Crystal; Symmetry; System; Method; Remark; Result
amorphous In-Zn oxide (In:Zn = 1:3); -; "Zn atom (bonded to 3 O and 1 H; to 4 O without the defect; 1.66 Å from the defect) at an O vacancy with one H 3.4 Å away (charge -1; as H on metal; the missing O was bonded to 4 Zn; the metals nearest to the vacant site are In at 1.8 Å, Zn at 1.9 Å, Zn at 1.9 Å, Zn at 2.7 Å and Zn at 3.1 Å)"; r²SCAN; "not checked against measurements; a learned potential made the glass; it may ionize in a larger cell; metals trap two of the electrons, and in HSE06 such forms are almost never as stable as charge +1; without the cell's charged background, about 0.2 eV higher per unit of positive charge; with the core hole its sign may differ"; "initial-state ΔBE(Zn 1s) vs. the Zn mean in the defect-free film 0.41 eV; change in the atom's initial-state Zn 1s binding energy on introducing the defect 0.58 eV"
6-cation-layer rutile (P42/mnm) TiO2(110) slab in vacuum; -; 2 Lu_Ti and 1 V_O in a bare 2×1 cell of 38 Å², dopants in the first subsurface cation layer; one-shot HSE06 on r²SCAN+rVV10 orbitals and geometries; not checked against measurements; solution energy (taking up bixbyite Lu2O3 and giving off rutile TiO2) 0.627 eV per Lu
MoBr3(ads) on Mo3Si(110) with Si termination and a precoverage of 17.7 Si/nm²; -; periodic surface cell of 1.35 square nanometres; rev-vdW-DF2; "the surface itself rearranges; an adsorbed state may be short-lived; the search may have missed a lower arrangement of the layer"; "shortest Mo-Si distance (adsorbate Mo, surface Si) 2.45 angstrom; shortest Br-Si distance (adsorbate Br, surface Si) 2.38 angstrom; longest molybdenum-bromine bond length in the adsorbate 2.92 angstrom"
monoclinic HfO2; P21/c; vacancy of Hf next to a vacancy of O, on the O site with 3 Hf neighbours at a mean 2.08 Å, net spin 0 μB at charge -2 and 1 μB at charge -3, in a metastable form at charge -3; HISS + one-dimensional multiphonon theory with HSE06 coupling; such values missed their lab check badly, and real capture can be far faster; direct NMP electron capture cross section, 300 K, charge state -2 5.9e-21 cm²
gaseous Ni(Me-amd)I; -; Me-amd: N,N'-dimethylacetamidinate; ωB97M-V//ωB97X-D3(BJ); -; ground-state spin multiplicity 3
HfSiO4; I4_1/amd; F–H defect pair (F_O–H_i), charge +1, spin 1/2, about C1 symmetry, nucleus: O with 1 Si at 1.61 Å and 2 Hf at 2.15 to 2.25 Å, 2.06 Å from the atom with the most spin; HSE06; this charge is never the stable one; PAW-sphere p spin population of the atom 0.070 electrons
(2×2) phase of fcc-site O on Ir(111) at 1/4 ML coverage; -; Cl atom (bonded to In) of intact adsorbed InCl3, areal coverage of 0.98 per square nanometer; PBEsol ΔSCF on r²SCAN+rVV10 geometries; "not checked against measurements; partly dissociated, with a bond stretched by over 18%"; ΔBE(Cl 2p3/2) vs. Cl bonded to In in InCl3(g) (adsorbate-free surface work function Φ added) -2.42 eV
4H-SiC; P63mc; Be on Si's site next to N on C's site, in its lowest form at each charge; HSE06; not checked against measurements; "V_rel (q = 0) -3.5 Å³; biaxial strain coefficient of the formation energy, (001) plane, tensile strain positive, charge state q = 0 116 meV/%; strain derivative of the defect formation energy for uniaxial stress along [100] (tensile strain positive), charge state 0, minimum over defect orientations 20 meV/%; rate of change of the formation energy with uniaxial-stress tensile strain along [100], q = 0, highest value over orientations 58 meV/%"